ZnCd₂Hg₄STe₆ (Cm); HSEsol (remark: doubtful: it includes the strain energy of another functional's geometry); mixing energy relative to Cd₃Hg₄STe₆ and Zn₃Hg₄STe₆ in the Cm structure: -2.154 meV/atom